DFT results

Crystal; Space group; Functional; Formation energy [eV/atom]
Ba3CrTi2O9; C2/m; r²SCAN+U; -3.12
PtCu6Ag; #123; r²SCAN; -0.04
CsSr2TaO5; #71; r²SCAN; -2.98
C30H22; #2; r²SCAN+rVV10; 0.02
LaNiSi; #14; r²SCAN; -0.76
Cr2TcAsO6; #1; r²SCAN+U; -1.68
Sr5Ga2P6; #55; r²SCAN+rVV10; -1.11
KOsCl2F6; #59; r²SCAN+rVV10; -1.90